First-principles data

We ran r2SCAN+rVV10 on BuOH adsorbed on bare Co(0001) (molecular adsorption, coverage 1.19 nm⁻²) (remark: this method missed its lab check) and found that its adsorption energy (negative if bound) is -1.00 eV.